Calculations on simple cubic Si with PW91 yield an electronic density of states near the Fermi level (within about 0.2 eV) of 0.434 states/eV per atom and a mean Fermi velocity ⟨v_F⟩ of 13.03 10⁵ m/s.

With WC, we obtain for Co2HfSi2 (I4/mmm) (+2.4% strain applied along the [001] axis) an electronic density of states near the Fermi level (within about 0.2 eV) of 0.475 states/eV per atom, a strain energy per atom of 5.475 meV per atom and a uniaxial tensile stress (negative in compression) of 6.158 GPa.

With r²SCAN+rVV10, we obtain for ReS2Te2V (P-6m2) an electronic density of states near the Fermi level (within about 0.2 eV) of 0.545 states/eV per atom.

Calculations on Cu2NiSn (Pm) (+3% shear strain between [001] and [010]) with LDA yield an electronic density of states near the Fermi level (within about 0.2 eV) of 0.431 states/eV per atom, a strain energy per atom of 1.927 meV per atom and a shear component of the stress tensor of 1.625 GPa.

With PBE, we obtain for N5Nb2Ta2Ti (C2/m) ((001)-plane biaxial strain: +1%, cell clamped out of plane) an electronic density of states near the Fermi level (within about 0.2 eV) of 0.370 states/eV per atom, a strain energy per atom of 4.547 meV per atom and a mean biaxial stress (tension positive) of 6.960 GPa.

With LDA, we obtain for L10 FeNi an electronic density of states near the Fermi level (within about 0.2 eV) of 0.744 states/eV per atom, a mean Fermi velocity ⟨v_F⟩ of 3.938 10⁵ m/s, a spin polarisation in the vicinity of the Fermi level of -5.53 % and a largest on-site spin moment of 2.300 μ_B. Measurements on Fe0.5Ni0.5 (alloy, Fm-3m) find an ordered moment of 2.54 μB (single crystal, for Fe, 300 K, disordered, neutron scattering).

Calculations on Li2ScTaIr4 (R-3m) with PW91 yield an electronic density of states near the Fermi level (within about 0.2 eV) of 0.443 states/eV per atom.

With PW91, we obtain for C2Fe6GeSn (P4/mmm) an electronic density of states near the Fermi level (within about 0.2 eV) of 0.795 states/eV per atom.

Calculations on Ba2FeNbO6 (P4/mmm) (+1.5% isotropic strain within the (001) plane) with PBE yield an electronic density of states near the Fermi level (within about 0.2 eV) of 0.239 states/eV per atom, a spin polarisation in the vicinity of the Fermi level of -38.65 % and a largest on-site spin moment of 3.545 μ_B.

Calculations on O6RuSr2Ti (P4/mmm) (at 2 GPa) with SCAN (remark: doubtful) yield an electronic density of states near the Fermi level (within about 0.2 eV) of 0.330 states/eV per atom, a spin polarisation in the vicinity of the Fermi level of 16.42 % and a largest on-site spin moment of 0.317 μ_B.

With PBEsol, we obtain for CInV2 (P63/mmc) (-3% isotropic strain within the (0001) plane) an electronic density of states near the Fermi level (within about 0.2 eV) of 0.607 states/eV per atom, a strain energy per atom of 27.88 meV per atom and a mean biaxial stress (tension positive) of -11.90 GPa.

With LDA, we obtain for WMoP2Cl2 (P-6m2) (at 1.5 GPa) an electronic density of states near the Fermi level (within about 0.2 eV) of 0.677 states/eV per atom.

Calculations on hcp Au ((11-20)-plane biaxial strain: +1.6%, cell clamped out of plane) with LDA (remark: doubtful) yield an electronic density of states near the Fermi level (within about 0.2 eV) of 0.318 states/eV per atom.

Calculations on WSe3 (P4/nmm) with PBEsol (remark: doubtful) yield an electronic density of states near the Fermi level (within about 0.2 eV) of 0.323 states/eV per atom.

Calculations on Ga2Sr (P6/mmm) with LDA yield an electronic density of states near the Fermi level (within about 0.2 eV) of 0.461 states/eV per atom and a mean Fermi velocity ⟨v_F⟩ of 5.156 10⁵ m/s.

Calculations on CuRh (Pmma) with PBE+D2 yield an electronic density of states near the Fermi level (within about 0.2 eV) of 1.438 states/eV per atom, a mean Fermi velocity ⟨v_F⟩ of 2.367 10⁵ m/s, a spin polarisation in the vicinity of the Fermi level of -6.02 % and a largest on-site spin moment of 0.484 μ_B.

With AM05, we obtain for LuO6Ti2Y (P4/mmm) an electronic density of states near the Fermi level (within about 0.2 eV) of 0.374 states/eV per atom.

Calculations on an ultrathin sheet of NbSSe3W with PBEsol yield an electronic density of states near the Fermi level (within about 0.2 eV) of 0.660 states/eV per atom.

Calculations on Co2RhRu (C2/m) (+1% isotropic strain within the (100) plane) with PBE yield an electronic density of states near the Fermi level (within about 0.2 eV) of 1.557 states/eV per atom, a mean Fermi velocity ⟨v_F⟩ of 2.908 10⁵ m/s, a spin polarisation in the vicinity of the Fermi level of -14.92 %, a largest on-site spin moment of 1.431 μ_B, a strain energy per atom of 3.690 meV per atom and a mean biaxial stress (tension positive) of 4.829 GPa.

Calculations on Heusler AuCuZn2 (Fm-3m) with r²SCAN+D3(BJ) yield an electronic density of states near the Fermi level (within about 0.2 eV) of 0.233 states/eV per atom and a mean Fermi velocity ⟨v_F⟩ of 14.23 10⁵ m/s.

Calculations on Ag3As (Pmm2) (-2% isotropic strain within the (001) plane) with rev-vdW-DF2 yield an electronic density of states near the Fermi level (within about 0.2 eV) of 0.304 states/eV per atom, a mean Fermi velocity ⟨v_F⟩ of 7.692 10⁵ m/s, a strain energy per atom of 4.300 meV per atom and a mean biaxial stress (tension positive) of -2.068 GPa.

With LDA, we obtain for N3Ti2Zr (Immm) (-0.5% isotropic strain within the (001) plane) an electronic density of states near the Fermi level (within about 0.2 eV) of 0.419 states/eV per atom.

With rev-vdW-DF2, we obtain for Sn3C2Ge (Imm2) an electronic density of states near the Fermi level (within about 0.2 eV) of 0.090 states/eV per atom.

With PBEsol, we obtain for Hf2N (P42/mnm) an electronic density of states near the Fermi level (within about 0.2 eV) of 0.419 states/eV per atom.